Computed values

DFT (r2SCAN) predicts that Ta5VFeIr (Pmm2, orthorhombic) has a density of states within about 0.4 eV of the Fermi energy of 0.618 states/eV per atom, a modulus of rigidity (Hill average) of 117.0 GPa, a Young's modulus (Voigt–Reuss–Hill average) of 302.1 GPa, an energy of mixing ΔE_mix (reference states: V6FeIr and Ta6FeIr, both in space group Pm-3) of 29.00 meV atom⁻¹, a ν_VRH of 0.291 and a longitudinal sound speed in the polycrystalline material of 5.045 km/s.

SOGGA gives a Zr atom occupying a Hf lattice site in Hf2MoPt (Fm-3m, cubic) (x_Zr = 6.25%) a density of states within about 0.4 eV of the Fermi energy of 0.425 states/eV per atom.

hybrid DFT (HSE06) gives a neutral Pt antisite on the Pd site (site 3 of 4) in Nb2PtPd9 (P4/mmm, tetragonal) (simulation box of 24 atoms) a density of states within about 0.4 eV of the Fermi energy of 0.311 states/eV per atom.

HISS predicts that VPt5Ni6 (Immm) has a density of states within about 0.4 eV of the Fermi energy of 0.659 states/eV per atom.

r2SCAN+D3(BJ)-ATM gives a neutral Si vacancy (site 3 of 4) in Sn3Si4C3 (P1, triclinic) (simulation box of 30 atoms) (remark: doubtful: a label or description may not fit the structure that was computed) a density of states within about 0.4 eV of the Fermi energy of 0.195 states/eV per atom.

DFT (r2SCAN) gives a Pb atom occupying an Al lattice site in Au6CuAl2 (Fmmm, orthorhombic) (1 in every 6 substituted) a density of states within about 0.4 eV of the Fermi energy of 0.289 states/eV per atom.

r2SCAN+rVV10 predicts that an In atom occupying a Sr lattice site in monostrontium ruthenate (I4/mcm, tetragonal) (1 in every 8 substituted) has a density of states within about 0.4 eV of the Fermi energy of 0.324 states/eV per atom, a degree of spin polarisation around EF of -83.56 %, a cell spin magnetic moment of 15 μB and a largest local magnetic moment (spin contribution) of 1.159 μB.

AM05 gives La3Co3Sb (P63/m, hexagonal) a density of states within about 0.4 eV of the Fermi energy of 1.286 states/eV per atom, a degree of spin polarisation around EF of -43.41 % and a largest local magnetic moment (spin contribution) of 1.138 μB.

hybrid DFT (HSE06) predicts that a Se atom occupying a P lattice site in B8 aluminum monophosphide (1 in every 18 substituted) (remark: doubtful) has a density of states within about 0.4 eV of the Fermi energy of 0.045 states/eV per atom.

DFT (PBEsol) gives a Cd atom occupying an Ag lattice site (site 1 of 3) in Ba2Ag4Ga3Al (C222, orthorhombic) (1 in every 12 substituted) a density of states within about 0.4 eV of the Fermi energy of 0.579 states/eV per atom.

DFT (r2SCAN) predicts that a neutral N interstitial in Sc4ZrCu (P4/mmm) (24-atom cell) has a density of states within about 0.4 eV of the Fermi energy of 1.107 states/eV per atom.

DFT (PBEsol) gives Zn2IrPd5 (Cmmm) a density of states within about 0.4 eV of the Fermi energy of 0.882 states/eV per atom.